Calculated properties

- the gas-phase dissociation IrClBr → IrCl + Br: CCSD(T)//ωB97X-D3(BJ) (remark: not checked against measurements; includes a large, rough spin-orbit shift) bond dissociation energy D_0 3.45 eV
- Al$_{3}$Sc (scandium trialuminide) in No. 221, Mn on Sc's site at the antiphase boundary on (111), rigid-body shift (1/2)[1$\bar{1}$0]: RPBE on r2SCAN geometries (remark: not checked against measurements; the reference site may not be converged) segregation energy at the site closest to the fault plane (negative = bound) -0.450 eV
- homogeneous gas-phase silylation step Ta(CH$_{3}$)$_{3}$Cl$_{2}$ + SiH$_{4}$ → Ta(SiH$_{3}$)(CH$_{3}$)$_{3}$Cl + HCl: transition-state theory with Eckart tunneling on r2SCAN-D4//ωB97X-D3(BJ) (remark: not checked against measurements) log10 k$_{HPL}$ at 100 °C (k in cm³/molecule/s) -39.2, log10 k$_{HPL}$ at 200 °C (k in cm³/molecule/s) -33.5, log10 k$_{HPL}$ at 300 °C (k in cm³/molecule/s) -29.8, log10 k$_{HPL}$ at 400 °C (k in cm³/molecule/s) -27.1
- quartz (silica) in No. 154, Si-site P neighboring an O monovacancy, M$_{tot}$ = 0 μ_B at q = +3, M$_{tot}$ = 1 μ_B at q = +2, metastable state at q = +3: HSE06 (remark: the pair isn't bound at some charges; an unsure charge correction) (+2/+3) thermodynamic transition level above the valence band edge 0.36 eV, (+2/+3) thermodynamic transition level below the conduction band edge 7.46 eV
- the gas-phase dissociative electron attachment e⁻ + WCl5(SH) → WCl5 + SH⁻: B2GP-PLYP-D3(BJ)//ωB97X-D3(BJ) (remark: not checked against measurements) 0 K thermochemical threshold energy -0.51 eV
- gaseous InH2(iPr)⁺, doublet, cation of: dihydrido(isopropyl)indium: ωB97X-D3(BJ) central atom–ligand distance d(In–H) 1.674 Å, central atom–ligand distance d(In–C) 2.461 Å, smallest C–In–H bond angle 100 °, maximum bond angle θ(C-In-H) 101 °, H-In-H bond angle 159 °
- amorphous phase of InGaZnO$_{4}$ (3 K/ps quench), In atom (neighbours O at 2.12, 2.12, 2.13, 2.19, 2.49 and 2.52 Å; nearest metal Zn at 3.00 Å; 4.62 Å from the defect) at an O vacancy (charge +1; the missing O was bonded to 2 In and 1 Ga; nearest metals In at 2.0 Å, Ga at 2.0 Å, In at 2.1 Å, Ga at 3.3 Å and Zn at 3.5 Å): LAK on r2SCAN geometries (remark: a learned potential made the glass; it may ionize in a larger cell; this form is never the stable one in HSE06) N$_{s}$↑ − N$_{s}$↓ in the atom's PAW sphere 0.003 electrons, p-orbital spin population in the atom's PAW sphere 0.001 electrons, d contribution to the atomic spin moment inside the PAW sphere 0.001 electrons
- Pca2_1 Hf$_{0.5}$Zr$_{0.5}$O$_{2}$ (011) slab in vacuum (8 cation layers), polar axis along c, alternating Hf and Zr planes, 1 NH$_{2}$⁻ adsorbed on the positive surface and 1 H⁺ on the negative surface per 37 Å² cell: r2SCAN+rVV10 (remark: not checked against measurements) effective coordination number in cation layer 7, counted from the positively polarized surface 6.8, effective coordination number in cation layer 8, counted from the positively polarized surface 5.3
- dmpd adsorbed on Ru(0001), dmpd: 2,4-dimethylpentadienyl: rev-vdW-DF2 net charge of the adsorbed species by Bader analysis -0.61 e, adsorbate-induced work function change, one adsorbate per 1.02 nm² -1.23 eV, largest harmonic frequency of the adsorbed species 3048 1/cm
- the reaction Cu(P(CH3)3)(acac)* + H* → Cu(P(CH3)3)* + Hacac* on Al-terminated θ-CuAl2(001), Hacac: acetylacetone (enol), acac: acetylacetonate: optB88-vdW//rev-vdW-DF2 (remark: this method puts whole depositions too far uphill; a bond is so stretched that an adsorbate may be little more than its pieces) ΔE of reaction with adsorbates at infinite separation 0.37 eV
- Si(111) with a monolayer of H (one on each outermost Si atom), etch step (*Si)3Si• + HBr(g) → (*Si)3SiBr + H(g) (the dangling bond taking Br from HBr), simulation cell of 1.15 nm²: rev-vdW-DF2//r2SCAN+rVV10 (remark: r2SCAN+rVV10 missed its lab check on barriers; semilocal DFT tends to lower or remove radicals' barriers) ΔE‡ relative to the adsorbed reactants 0.56 eV, barrier height relative to the separated reactants 0.20 eV, E(TS) − E(adsorbed products) -0.03 eV, overall activation energy (maximum energy rise from any state to any later state, desorption included) 0.63 eV
- Ti-doped tetragonal Hf$_{0.5}$Zr$_{0.5}$O$_{2}$ (P42/nmc) with 6.25% of the cation sites substituted, film constrained in plane to the (111) net of the polar phase, biaxially strained by -1%, own lowest-energy orientation, alloy modeled by one Hf$_{15}$Zr$_{15}$Ti$_{2}$O$_{64}$ SQS: HSE06 on r2SCAN+rVV10 geometries (remark: the same calculation in r2SCAN+rVV10 missed its lab check; the tetragonal cell is distorted, and is tetragonal only on average) relative energy with respect to the ferroelectric Pca2_1 film 18.9 meV per formula unit
- a-Ta$_{2}$O$_{5}$ (4.7 OH/nm²), reaction HfI4 → HfI3* + I*, 1.27 nm² surface unit cell, gas-phase pressure of 10 Pa: transition-state theory on HSE06-D3(BJ)//r2SCAN+rVV10 (remark: r2SCAN+rVV10 missed its lab check on sticking probabilities; a lower path may exist; includes a surface proton's move; one patch of a glass that a learned potential made; the saddle covers only part of the step; the slab has a lower form; with estimated vibrations) common logarithm of the forward reaction rate coefficient (per second, from the adsorbed state) at 250 °C 3.9
- (111) slab in vacuum with 5 cation layers cut from bulk rhombohedral HfO$_{2}$ (space group R3), indexed on a 5.1 × 5.1 × 5.1 Å cell, with 2 H2O taken up on each face per 44 Å² cell, faces named by its polarization as cut: PBEsol on r2SCAN+rVV10 geometries (remark: the same calculation in r2SCAN+rVV10 missed its lab check; the film left that phase as it relaxed, and what it became depends on the search; rough, as the bare film leaves this phase) mean H$_{2}$O uptake energy per molecule, relative to the adsorbate-free film (negative if downhill) -1.338 eV
- gas-phase ion-pair formation e⁻ + SeCl(OEt) → SeCl⁻ + OEt⁺ (rearranged) + e⁻: B2GP-PLYP-D3(BJ)//ωB97X-D3(BJ) (remark: not checked against measurements) 0 K thermochemical threshold energy 6.25 eV
- single Te atom adsorbed on a suspended 2H-MoS$_{2}$ monolayer: r2SCAN+rVV10 + SOC (remark: such values missed their lab check) (0/+1) thermodynamic transition level above the valence band edge -0.12 eV, (0/+1) thermodynamic transition level below the conduction band edge 1.85 eV, absolute (+1/0) transition level (vacuum level = 0) -6.25 eV, (−1/0) thermodynamic transition level above the valence band edge 2.19 eV, (−1/0) thermodynamic transition level below the conduction band edge -0.46 eV, absolute (0/-1) transition level (vacuum level = 0) -3.94 eV
- gas-phase reaction WCl(NH2)5 → WCl(NH2)4 + NH2: PBE0-D3(BJ) d(W-N) to the leaving ligand in the reactant 1.986 Å, overall Wiberg-Mayer bond order between the leaving ligand and the rest of the complex 0.96, relaxed force constant of the breaking bond 300 N/m, sum of Bader atomic charges over the leaving ligand in the reactant -0.45 e, unrelaxed electronic dissociation energy 364 kJ mol⁻¹
- a-In-Zn-O (cation ratio In:Zn = 1:1), Zn atom (bonded to 4 O; 3.93 Å from the defect) at interstitial H (charge -1; as a hydroxyl; nearest metals Zn at 2.5 Å, In at 2.6 Å, In at 2.7 Å, Zn at 2.8 Å and In at 2.8 Å): LAK on r2SCAN geometries (remark: such values missed their lab check; a learned potential made the glass; it may ionize in a larger cell; metals trap two of the electrons, and in HSE06 such forms are almost never as stable as charge +1; includes a lasting rearrangement of the glass) electric quadrupole interaction constant C_Q(⁶⁷Zn) 24.0 MHz
- reaction Co(Cp)* + H* → Co* + CpH* on Co(0001): optB88-vdW//rev-vdW-DF2 (remark: the same calculation in rev-vdW-DF2 missed its lab check; only an estimate, as no saddle converged) activation barrier from reactants adsorbed at infinite separation 1.42 eV
- wurtzite CdSe in P63mc, interstitial C: HSE06 (remark: a lower state may be missing; a further charge may be stable; this method missed its lab check) most positive thermodynamically stable charge state 3 e, minimum stable charge state 0.00 e
- one Sb atom on free-standing pristine monolayer 1H-MoSe2, where it lands: r2SCAN+rVV10 (remark: this method missed its lab check) atom–sheet distance, measured from the sheet's mid-plane 4.62 Å
- intermetallic Ni$_{5}$Al$_{3}$ in No. 65, off-center N on Al's site, 2b Wyckoff site of Al, a shorter than b: RPBE (remark: not checked against measurements) relative formation energy of N (most stable site = 0) under extreme Ni-rich conditions, at which a native defect forms at no energy cost 0.34 eV, relative formation energy of N (most stable site = 0) under extreme Al-rich conditions, at which a native defect forms at no energy cost 0.88 eV, ΔE$_{f}$ relative to the most stable N site (midpoint chemical potentials) 0.61 eV
- H interstitial near the amorphous HfO$_{2}$/amorphous InGaZn$_{4}$O$_{7}$ interface, depth of 3.4 Å in amorphous InGaZn$_{4}$O$_{7}$ from interface 1, 1 O neighbor(s) in charge state +1, 2 Zn neighbor(s) in charge state -1: TASK (remark: one site in one model; a charge may be bound only by the small cell; the same calculation in HSE06 missed its lab check) effective correlation energy U_eff at charge state 0 -4.17 eV
- loss of one H atom from adsorbed CH$_{3}$CH$_{2}$CH$_{2}$CH$_{3}$ to the Rh(111) surface, leaving CH$_{3}$CH$_{2}$CH$_{2}$CH$_{2}$* and H*: r2SCAN+rVV10//rev-vdW-DF2 (remark: the same calculation in rev-vdW-DF2 missed its lab check; the slab's lower magnetic state isn't used) activation energy (E$_{a}$) relative to the adsorbed reactant state 0.62 eV, TS energy vs. gas-phase reactant -0.13 eV
- one nitrogen atom incorporated on the tungsten sublattice of tetragonal WSi$_{2}$ at 1.2 Å below the silicon-terminated (112) face, N does not stay on-site when relaxed: r2SCAN+rVV10 on rescaled rev-vdW-DF2 geometries (remark: the same calculation in rev-vdW-DF2 missed its lab check on pure metals) ΔE$_{sub}$ (N from NH$_{3}$(g) − 3/2 H$_{2}$(g), W to W(s)) 2.59 eV, segregation energy relative to the equivalent site 5.1 Å below the surface (negative if this site is favored) -2.17 eV
- amorphous InGaZnO_x (In/Ga/Zn molar ratio 2/2/1), Ga atom (bonded to 5 O; 3.43 Å from the defect) at interstitial H (charge -1; as H on metal; nearest metals Zn at 1.6 Å, In at 2.3 Å, In at 2.6 Å, Ga at 3.4 Å and In at 3.6 Å): r²SCAN (remark: not checked against measurements; a learned potential made the glass; usually not the lowest form at this charge; without the cell's charged background, about 0.2 eV higher per unit of positive charge; with the core hole its sign may differ) ΔE$_{B}$(Ga 1s, initial state) with respect to the pristine-film Ga average -0.15 eV, initial-state gallium 1s core-electron binding energy minus that of the same atom without the defect -0.05 eV
- 4H-SiC (P63mc) with Ga on 2.08% of the C sites (1.0×10²¹ cm⁻³), periodic array of neutral dopants, site beside 4 Si (hexagonal), at the undoped r2SCAN lattice, site symmetry 3m, no spin-orbit coupling: LAK on r2SCAN geometries (remark: not checked against measurements; another form is close in energy, and other methods may prefer it; the valence band edge is ill-defined) calculated mean energy of the majority-spin Ga p level in the gap (above the valence band edge) 0.71 eV, calculated bottom of the majority-spin Ga p level in the gap (above the valence band edge) 0.62 eV, calculated top of the majority-spin Ga p level in the gap (above the valence band edge) 0.81 eV, occupancy of the majority-spin Ga p level in the band gap 100 %, share on Ga of the majority-spin Ga p level in the gap 30 %
- W$_{2}$C (ditungsten carbide) in No. 162, vacancy-mediated migration of Al, occupying the W lattice site, associated with a missing W atom: r²SCAN Bader charge on Al in the most stable configuration 2.20 e, Al magnetic moment in the lowest-energy configuration 0.0 μ_B, relaxation volume in the lowest-energy state -5.1 Å3, closest Al-C contact in the lowest-energy structure 2.10 Å
- gas-phase reaction GeH3Cl → GeH2 + HCl: ωB97M-V//PBE0-D3(BJ) (remark: not checked against measurements) 298 K reaction enthalpy 206.4 kJ mol⁻¹, Gibbs energy change on reaction at 298 K and 1 bar 164 kJ mol⁻¹, Gibbs energy change on reaction at 500 K and 1 bar 134 kJ mol⁻¹, Gibbs energy change on reaction at 700 K and 1 bar 106 kJ mol⁻¹
- bare platinum(111), tetrakis(dimethylamido)hafnium adsorbed, A = 1.07 nm² per cell: RPBE//r2SCAN+rVV10 (remark: not checked against measurements; its electronic state is in doubt) adsorption energy of the intact molecule, negative when bound -0.19 eV
- amorphous InGaZnO_x (In/Ga/Zn molar ratio 1/1/4), O atom (bonded to 3 In and 1 Ga; to 2 In, 1 Ga and 1 Zn without the defect; 3.10 Å from the defect) at an O vacancy holding one H (charge -1; as H on metal; the missing O was bonded to 1 In and 3 Zn; nearest metals Ga at 1.5 Å, In at 1.8 Å, Zn at 2.5 Å, Zn at 2.6 Å and Zn at 3.3 Å): HSE06 on r2SCAN geometries (remark: such values missed their lab check; a learned potential made the glass; metals trap two of the electrons, and in HSE06 such forms are almost never as stable as charge +1) NQCC C_Q for ¹⁷O -3.86 MHz
- zinc-blende GeSi, Si-site Mg, ordered model, q = -2: r²SCAN onsite force constant Φ$_{ii}$ of the magnesium atom along any direction 8.6 eV/Å²